According to r2SCAN meta-GGA, BaSi₂O₅ (Cmce) has a density of 5.08 g/cm³, an energy above competing phases of 159 meV/atom and a cohesive energy of 6.21 eV/atom. Experiment gives BaSi2O5 (phase not stated) a density of 3.7 g/cm³ (orthorhombic). According to r2SCAN meta-GGA, La4Al2O (I4/mmm) has a density of 5.13 g/cm³, an energy above competing phases of 128 meV/atom, a cohesive energy of 4.73 eV/atom and a states at Fermi level of 0.61 per eV per atom. At the r²SCAN+rVV10 level, elpasolite Cs₂NaScF₆ (Fm3̄m) shows a density of 4.44 g/cm³, an energy above competing phases of -40 meV/atom and a cohesive energy of 4.86 eV/atom. According to r2SCAN meta-GGA, Zr₅Zn₄ (P6₃/mcm) has a density of 6.92 g/cm³, an energy above competing phases of 55 meV/atom, a cohesive energy of 4.05 eV/atom and a states at Fermi level of 0.68 per eV per atom. At the r²SCAN+rVV10 level, KMo₃Te₃ (P6₃/m) shows a density of 6.36 g/cm³, an energy above competing phases of -77 meV/atom, a cohesive energy of 4.32 eV/atom and a states at Fermi level of 0.12 per eV per atom. At the r²SCAN+rVV10 level, Rb2Sn3Br8 (C2/m) shows a density of 3.89 g/cm³, an energy above competing phases of 69 meV/atom and a cohesive energy of 3.00 eV/atom. According to vdW-DF3-opt2, PbSnS₂ (Pmc2₁) has a density of 6.42 g/cm³ and an energy above competing phases of 11 meV/atom. In the lab, PbSnS2 (teallite, Pnma) shows a density of 6.36 g/cm³ (measured specific gravity). At the r²SCAN+rVV10 level, Li2SnSe3 (Cc) shows a density of 4.05 g/cm³, an energy above competing phases of -7 meV/atom and a cohesive energy of 3.42 eV/atom. Experimentally, Li2SnSe3 (monoclinic) has a density of 4.078 g/cm³ (single crystal, calculated from X-ray cell). At the r²SCAN+rVV10 level, Nd₄As₃S (I4/mmm) shows a density of 6.59 g/cm³, an energy above competing phases of 0 meV/atom and a states at Fermi level of 0.22 per eV per atom. According to r2SCAN meta-GGA, Hf3Zn3C (Fd-3m) has a density of 11.33 g/cm³, an energy above competing phases of -21 meV/atom, a cohesive energy of 4.99 eV/atom and a states at Fermi level of 0.58 per eV per atom. At the r²SCAN+U level, MgCrVO₄ (Imma) shows a density of 4.31 g/cm³ and an energy above competing phases of 5 meV/atom. At the r²SCAN+rVV10 level, cubic SrSnO3 (Pm-3m) shows a density of 6.36 g/cm³ and a cohesive energy of 5.32 eV/atom. In experiments on SrSnO3 (orthorhombic, Pnma), the density is 6.56 g/cm³ (powder, X-ray density). At the r²SCAN+U+rVV10 level, GaMoO4 (I41md) shows a density of 6.03 g/cm³ and an energy above competing phases of 7 meV/atom. At the r²SCAN+rVV10 level, Ca₅Ga₂As₆ (Pbam) shows a density of 4.28 g/cm³, an energy above competing phases of -20 meV/atom and a cohesive energy of 3.87 eV/atom. In experiments on it, the density is 4.11 g/cm³ (orthorhombic, directly measured). According to r2SCAN meta-GGA, Ti₃Si₄ (Cmcm) has a density of 4.15 g/cm³, an energy above competing phases of 105 meV/atom, a cohesive energy of 5.26 eV/atom and a states at Fermi level of 0.48 per eV per atom. According to r2SCAN meta-GGA, Ca3Pd2Zn9 (Immm) has a density of 6.09 g/cm³, an energy above competing phases of 20 meV/atom, a cohesive energy of 2.38 eV/atom and a states at Fermi level of 0.40 per eV per atom. At the DFT (PBEsol) level, Hf₂AsTe₂ (R3̄m) shows a density of 9.19 g/cm³, an energy above competing phases of -18 meV/atom and a states at Fermi level of 0.33 per eV per atom. According to r2SCAN meta-GGA, Hf₃C₂N (P3̄m1) has a density of 12.99 g/cm³, an energy above competing phases of 7 meV/atom, a cohesive energy of 7.94 eV/atom and a states at Fermi level of 0.15 per eV per atom. At the r2SCAN meta-GGA level, Sc2AgAl (P4/mmm) shows a density of 4.73 g/cm³, an energy above competing phases of 2 meV/atom, a cohesive energy of 4.00 eV/atom and a states at Fermi level of 0.57 per eV per atom. According to r2SCAN meta-GGA, Gd3BiO3 (C2/m) has a density of 8.81 g/cm³, an energy above competing phases of 8 meV/atom and a cohesive energy of 6.23 eV/atom. At the r2SCAN meta-GGA level, half-Heusler MgAuSn (F4̄3m) shows a density of 8.46 g/cm³, an energy above competing phases of -66 meV/atom, a cohesive energy of 3.27 eV/atom and a states at Fermi level of 0.33 per eV per atom. According to r2SCAN meta-GGA, CaTh₃As₄ (Pm3̄m) has a density of 7.93 g/cm³, an energy above competing phases of -10 meV/atom, a cohesive energy of 5.54 eV/atom and a states at Fermi level of 0.32 per eV per atom. At the r²SCAN+rVV10 level, AgIrTe₄ (P2/m) shows a density of 8.47 g/cm³, an energy above competing phases of 29 meV/atom, a cohesive energy of 3.61 eV/atom and a states at Fermi level of 0.27 per eV per atom. At the r2SCAN meta-GGA level, La₅AgTe₄ (Immm) shows a density of 6.46 g/cm³, an energy above competing phases of 28 meV/atom, a cohesive energy of 4.65 eV/atom and a states at Fermi level of 0.66 per eV per atom.